Calculated properties

lithium barium zinc phosphide (Li3Ba3Zn2P2) (R3m) by r2SCAN → volumetric mass density 3.98 g/cm³, cohesive energy 2.75 eV per atom
La-Ni-Cu compound LaNi4Cu (P-6m2) by r2SCAN → average volume per atom 14.2 Å3/atom
Na2 O6 Si1 Te1 (P-1) by r2SCAN → high-frequency dielectric constant ε∞ (r2SCAN) 3.01
Sc2Co2Ga10H (Fmm2), no spin by r2SCAN → computed band gap Eg 0.00 eV